Calculated properties

low-density amorphous InGaZnO$_{4}$ (5.24 g/cm³), O atom (bonded to 1 Ga and 3 Zn; 3.85 Å from the defect) at interstitial H (charge +1; as a hydroxyl; nearest metals Zn at 2.6 Å, In at 2.6 Å, In at 2.7 Å, Zn at 2.9 Å and Zn at 3.1 Å) / HSE06 on r2SCAN geometries (remark: such values missed their lab check; a learned potential made the glass) / ¹⁷O QCC (C_Q) 2.41 MHz
α-alumina (R$\bar{3}$c), N–vacancy defect pair (N$_{O}$–V$_{O}$), charge +3, atom: O with 1 N at 1.56 Å and 2 Al at 1.88 Å, 1.6 Å from the defect / r2SCAN / QTAIM atomic charge of O in the ground state -1.13 e / change in O Bader charge relative to the perfect crystal 0.54 e